First-principles data

An ordered monolayer of the phosphonic acid C18H39O3P (R-PO(OH)2 → RPO3* + H2, R = octadecyl) on pristine (110) facet of W (Γ = 3.54 molecules nm⁻², 1/cell) was studied in r2SCAN+rVV10 on rev-vdW-DF2 geometries (remark: not checked against measurements), where its reaction energy per molecule (from the uncoated surface and the gas, negative if favourable) equals -4.99 eV and its work function of the uncoated surface equals 5.02 eV. Within r2SCAN+rVV10 on rev-vdW-DF2 geometries, an ordered monolayer of the sulfonic acid C4H10O3S (R-SO3H → RSO3* + H*, R = butyl, H* on a surface anion) on bare m-HfO₂(001) surface (Γ = 2.53 molecules nm⁻², 2/cell) (remark: not checked against measurements; includes a rearrangement of the surface) is found to have a reaction energy per molecule (from the uncoated surface and the gas, negative if favourable) of -3.63 eV.